Simulation summary

Q: What does Stillinger-Weber (force field) give for ordered CdS0.25Se0.25Te0.5 [P3m1]?
A: The mean atomic volume is 29.9 Å3/atom.

Task: estimate the PET-OMat-S (machine-learned potential) result for TaZr2VSi4 [Pmm2].
Answer: heat of formation -0.37 eV atom⁻¹

Q: What does PBE+D3(BJ) give for Sn3S2Se4 [R3]?
A: The electron effective mass m* is 0.29 m₀.

Task: estimate the MACE-MPA-0 (machine-learned potential) result for ordered SnS1.25Se0.75 [R3m] (under biaxial strain of +0.8% in the (0001) plane).
Answer: mean atomic volume 25.7 Å3/atom